First-principles data

formula & space group & system & functional & remark & result \\
\hline
SiO₂ & C2, monoclinic & [100]–[010] shear strain: +1.2% & SevenNet-0 (machine-learned potential) & - & strain-induced change in total energy 0.116 meV per atom; shear stress component 0.179 GPa \\
fluorite-type SrF₂ & - & (110)-plane biaxial strain: +1% & r2SCAN & - & strain-induced change in total energy 1.306 meV per atom; mean biaxial stress (tension positive) 1.232 GPa \\
ZnCd₅Te₆ & P31m, trigonal & (0001)-plane biaxial strain: -1% & r2SCAN & - & strain-induced change in total energy 1.980 meV per atom; mean biaxial stress (tension positive) -0.795 GPa \\
W₃MoS₃Se₅ & Cm, monoclinic & (100)-plane biaxial strain: +0.8% & PBE+D3(BJ) & - & strain-induced change in total energy 1.767 meV per atom; mean biaxial stress (tension positive) 1.961 GPa \\
SiC₃ & P4̄m2, tetragonal & +4.5% biaxial strain parallel to (001), zero out-of-plane strain & PBEsol & - & strain-induced change in total energy 60.71 meV per atom; mean biaxial stress (tension positive) 25.31 GPa \\
Li₃LaBi₂ & P3̄m1, trigonal & (0001)-plane biaxial strain: +1% & RPBE & - & strain-induced change in total energy 1.247 meV per atom; mean biaxial stress (tension positive) 0.766 GPa \\
monoclinic WO₃ & P2₁/c, monoclinic & (001)-plane biaxial strain: +4.5% & PET-OMat-S (machine-learned potential) & doubtful & strain-induced change in total energy 50.74 meV per atom; mean biaxial stress (tension positive) 9.485 GPa \\
B₃N₂P & Imm2, orthorhombic & -1.6% [100] uniaxial strain & LDA & - & strain-induced change in total energy 3.678 meV per atom; uniaxial stress (tension positive) -9.790 GPa \\